[r2SCAN+rVV10] 3R β-CuCNS in R3m, #160, germanium dopant on a nitrogen site (GeN), 1 of 13 replaced: total spin magnetic moment of the cell = 1 μ_B, largest single-site spin moment (m_max) = 0.114 μ_B
[r2SCAN+rVV10+SOC] Cs2Mo3As3 in P-6m2, #187, lead dopant on an arsenic site (PbAs) (site 2 of 2), 1 of 12 replaced: D(E) averaged from about 0.4 eV below to about 0.4 eV above E_F = 0.492 states/eV per atom
[r2SCAN+D3(BJ)] Mg2TeCl2 in R-3m, #166, antimony dopant on a tellurium site (SbTe), with 7.69% antimony: calculated largest eigenvalue gap in the neighborhood of the Fermi level = 1.496 eV, calculated energy gap between occupied and unoccupied states = 0.000 eV
[hybrid DFT (HSE06)] PbFCl-type europium oxide chloride in P4/nmm, #129, hydrogen dopant on an oxygen site (HO), 1 of 8 replaced (remark: doubtful: the run may have ended in a false, metastable or unconverged electronic or spin state): D(E) averaged from about 0.4 eV below to about 0.4 eV above E_F = 0.313 states/eV per atom, spin polarisation in the vicinity of the Fermi level = 100 %, largest single-site spin moment (m_max) = 6.133 μ_B